DFT results

With PET-MAD-S 1.6 (machine-learned potential), we obtain for PdYGe (space group F$\bar{4}$3m, #216) a ΔE$_f$ of -0.85 eV per atom.
With r2SCAN+rVV10, we obtain for CaSn2ZnO4 (space group P4mm) (at 2 GPa) a cell volume per atom of 14.3 Å^3/atom.
Calculations on CoMnB$_2$ (space group P2$_1$/m, #11) with DFT-PBE yield a mean bond length between the Mn site and its 7 nearest neighbours of 2.154 angstrom.
With MACE-MPA-0 (machine-learned potential), we obtain for Al$_7$Ge$_2$Si$_7$ (space group P3m1, #156) a lowest zone-centre optic mode frequency (negative when imaginary) of 23.26 cm-1.
Calculations on Zn$_2$HgCdTe$_4$ (space group R3m, #160) with PET-OMAD-S (machine-learned potential) yield an elastic stiffness constant C$_{44}$ of 14.96 GPa.
With DFT (LDA), we obtain for Si$_3$C (space group P$\bar{4}$m2, #115) (+3.6% biaxial strain in the (001) plane) (remark: without LO-TO splitting) a highest-frequency Γ mode without LO–TO splitting of 598 cm-1.
With PET-MAD-S 1.6 (machine-learned potential), we obtain for Al$_2$GaInN$_4$ (space group Pm, #6) a cell volume per atom of 11.8 Å^3/atom.
With DFT-r2SCAN, we obtain for NiCo$_2$YO$_6$ (space group Cmcm, #63) a largest local spin magnetic moment μ$_{spin}$ of 2.600 μB.
Calculations on W$_2$SrBaO$_8$ (space group I$\bar{4}$, #82) with DFT (LDA) yield a ΔE$_f$ of -3.06 eV per atom.
With DFT-PBEsol, we obtain for In$_2$O (space group Pn$\bar{3}$m, #224) a density of 6.431 g cm⁻³, an average nearest-neighbor distance ⟨d$_{NN}$⟩ of 2.176 angstrom, a lattice parameter a of 5.024 angstrom and a mean bond length between the In site and its 2 nearest neighbours of 2.176 angstrom. Experiment gives In2O (phase not stated) a density of 6.99 g/cm³.
Calculations on Ge7Si5 (space group P3m1) with DFT (LDA) (remark: doubtful: the gap is so narrow that the bands may be crossed or inverted) yield a computed direct band gap of 0.032 eV.
Calculations on LuCu5 (space group F-43m) (-2% biaxial strain in the (001) plane) with PET-OMAD-S (machine-learned potential) yield a cell volume per atom of 13.3 Å^3/atom.
Calculations on AlBSb$_2$ (space group R3m, #160) with DFT-PBE (remark: doubtful) yield a DOS within ~0.2 eV of E$_F$ of 0.046 states/eV per atom.
With PET-OMAD-S (machine-learned potential), we obtain for InBAl$_2$Sb$_4$ (space group Pmm2, #25) a ΔE$_f$ of 0.11 eV per atom.
With PBE+D3(BJ), we obtain for rock salt NaBr (space group Fm$\bar{3}$m, #225) (-2.4% biaxial strain in the (001) plane) a conduction-band effective mass of 0.31 m_0.
With PBE+D3(BJ), we obtain for rutile SnO$_2$ (+0.8% uniaxial strain along [001]) a computed direct band gap of 0.780 eV. Experiment gives unstrained SnO2 (tetragonal, P42/mnm) a band gap of 3.6 eV.
With DFT-PBEsol, we obtain for GaCd$_2$Tb (space group Fm$\bar{3}$m, #225) a net magnetic moment μ of 1.44 μB/atom.
With DFT-PBEsol, we obtain for AuPd (space group R$\bar{3}$m, #166) (+0.75% biaxial strain in the (10-10) plane) a DOS within ~0.2 eV of E$_F$ of 0.651 states/eV per atom, an average band velocity magnitude at E$_F$ of 5.173 10⁵ m/s, a total energy per atom referenced to zero strain of 1.259 meV per atom and a mean in-plane stress σ$_∥$ (positive = tensile) of 1.754 GPa.
Calculations on Fe$_3$LaB$_4$O$_{12}$ (space group R32, #155) (-0.75% biaxial strain in the (0001) plane) with DFT-r2SCAN (remark: not the ground state) yield a largest local spin magnetic moment μ$_{spin}$ of 4.192 μB, a total energy per atom referenced to zero strain of 1.517 meV per atom and a mean in-plane stress σ$_∥$ (positive = tensile) of -2.912 GPa.
Calculations on SbScSe2Te (space group R3m) with SevenNet-0+D3(BJ) (machine-learned potential) (remark: doubtful: it relaxed to a cell whose proportions differ from the given one's by over 8%) yield a cell volume per atom of 26.2 Å^3/atom.
With DFT-PBE, we obtain for Ge$_3$Si$_3$N$_8$ (space group C2, #5) (+2.4% biaxial strain in the (010) plane, other dimensions held) a total energy per atom referenced to zero strain of 17.49 meV per atom and a mean in-plane stress σ$_∥$ (positive = tensile) of 10.69 GPa.
Calculations on MgCd$_3$S$_2$Se$_2$ (space group Cmm2, #35) with HSE06@PBE yield a computed bandgap energy of 2.13 eV.
With DFT (LDA), we obtain for InAg (space group R$\bar{3}$m, #166) a DOS within ~0.2 eV of E$_F$ of 0.326 states/eV per atom and an average band velocity magnitude at E$_F$ of 12.12 10⁵ m/s.
With PET-OMAD-S+D3(BJ) (machine-learned potential), we obtain for WSSe (space group P$\bar{3}$m1, #164) a cell volume per atom of 17.7 Å^3/atom.